First-principles data

(-111)-oriented HfF4 surface, reaction Hf* + F* + Zn(C2H5)2(g) → Hf(C2H5)* + ZnF(C2H5)(g) at a top Hf atom (originally bonded to 6 F), 1.78 nm² cell by HSE06-D3(BJ)//r2SCAN+rVV10 (remark: not checked against measurements) => ligand uptake energy (negative = exothermic) 1.01 eV
clean β-Ga2O3(010) surface, reaction Ga* + Hacac(g) → Ga(acac)* + H* (on O) at a top Ga atom (originally bonded to 3 O), 1.37 nm² cell by r2SCAN+rVV10 (remark: not checked against measurements; the surface is metastable, as it has a lower form) => ligand uptake energy (negative = exothermic) -3.84 eV
β-ZrF4(100) carrying one extra ZrF4 formula unit, reaction Zr* + F* + SiBr4(g) → ZrBr* + SiFBr3(g) at the added Zr atom (originally bonded to 6 F), 1.54 nm² cell by RPBE//r2SCAN+rVV10 (remark: not checked against measurements) => ligand uptake energy (negative = exothermic) -0.06 eV
(10-14) surface of CoCl2 with one extra CoCl2 unit, reaction Co* + Cl* + CH3OH(g) → Co(OCH3)* + HCl(g) at the added Co atom (originally bonded to 4 Cl), 1.49 nm² cell by r2SCAN+rVV10 (remark: not checked against measurements) => ligand uptake energy (negative = exothermic) 0.17 eV